First-principles data

Compound  Space group  Theory  Result
Rb$_2$HfBr$_5$F  I4mm, tetragonal  HSE06 hybrid DFT  theoretical min. direct gap 4.24 eV; theoretical E$_g$^SOC 4.10 eV; theoretical lowest direct energy gap with spin–orbit effects 4.10 eV
CoNi$_3$  P6$_3$/mmc, hexagonal  r2SCAN meta-GGA  Ni NQCC (absolute value) 1.97 MHz; highest Ni NQR frequency 1.06 MHz
Sr2SmSbO6  P21/c  r2SCAN shifted to the HSE06 gap  static refractive index n(0) 1.88; clamped-ion dielectric permittivity ε(∞) 3.54; real part of the complex refractive index at 589 nm 1.91; double refraction at long wavelengths 0.012; optical birefringence at 589 nm 0.012; Abbe no. 46
PuHCl3  P-1  r2SCAN+rVV10  minimum H–H interatomic distance 0.75 Å; shortest Pu–H bond length 2.59 Å; shortest H–Cl bond length 2.60 Å; shortest Pu–Cl bond length 2.72 Å
C$_2$H$_4$LiNaO$_5$  P$\bar{1}$, triclinic  r2SCAN+rVV10 shifted to the HSE06 gap  photon energy at which the direct absorption coefficient reaches 1 μm⁻¹ 6.67 eV; theoretical E$_{onset}$ − E$_g$ 0.13 eV; photon energy at which the direct absorption coefficient reaches 10 μm⁻¹ 7.44 eV; α$_{dir}$(589 nm) 0.00 per μm; ideal PCE at 0.5 μm absorber thickness (direct transitions only) 0.0 %
Zr5AgIn4  P4/mmm  r2SCAN meta-GGA  imaginary dielectric function ε$_2$ (interband only) at 3 eV 15; imaginary dielectric function ε$_2$ (interband only) at 5 eV 11
ScTiPt$_2$  Pmma, orthorhombic  r2SCAN meta-GGA  Ti NQCC (absolute value) 4.09 MHz; highest Ti NQR frequency 0.874 MHz
BaSr$_3$S$_4$  Cmmm, orthorhombic  r2SCAN+rVV10  elastic constant C$_{44}$ 24.3 GPa; elastic constant C$_{55}$ 50.9 GPa; elastic constant C$_{66}$ 24.6 GPa